Computed values

We ran BEEF-vdW on Ga_Pt in Fe4Pt (space group I4/m, #87) (1/5 substitution) (remark: doubtful: it includes the strain energy of another functional's geometry) and found that its substitution energy is 0.03 eV.
When Sn_In in InAlBP3 (space group Pmn21, #31) (1/4 substitution) is calculated with HSE (remark: doubtful: it includes the strain energy of another functional's geometry), the substitution energy is 1.25 eV.
When Bi substituting for Pb in PbRu2TiO6 (space group R3) (1 in 4) is calculated with r2SCAN+rVV10 (remark: doubtful: it includes the strain energy of another functional's geometry), the substitution energy is 0.31 eV.
When Mn_Ni in TiRuNiAl (space group F-43m, #216) (1/8 substitution) is calculated with rev-vdW-DF2 (remark: doubtful: it includes the strain energy of another functional's geometry), the substitution energy is -0.17 eV.
When Pt_Cu in Sc3Cu3SiGe2 (space group P31m, #157) (1/9 substitution) is calculated with GGA-PBEsol, the substitution energy is -1.22 eV.
When O_N in Ti2InN (space group R3m, #160) (1/7 substitution) is calculated with BEEF-vdW (remark: doubtful: it includes the strain energy of another functional's geometry), the substitution energy is -1.18 eV.
We ran r²SCAN on Pd_Cu (site 1 of 2) in YbCu2 (space group P63/mmc, #194) (1/24 substitution) (remark: doubtful) and found that its substitution energy is -1.09 eV.
We ran r²SCAN on O_N in Ba2RhBiN (space group P4/mmm, #123) (1/6 substitution) and found that its substitution energy is -2.61 eV.
We ran MACE-MPA-0 (machine-learned potential) on Sc_Ta in TaIrSi (space group Pnma, #62) (1/8 substitution) and found that its substitution energy is -1.15 eV.
We ran MACE-MPA-0 (machine-learned potential) on Mn_Fe (8-fold site) in Ti3VFe4 (space group P4/mmm, #123) (1/16 substitution) and found that its substitution energy is -0.07 eV.
When Ga_Sn in Sc6PtSn2 (space group P31m, #157) (1/12 substitution) is calculated with HSE, the substitution energy is 0.39 eV.
When Nb_W in WIrO6 (space group Fm-3m, #225) (1/4 substitution) is calculated with r²SCAN (remark: doubtful), the substitution energy is -0.66 eV.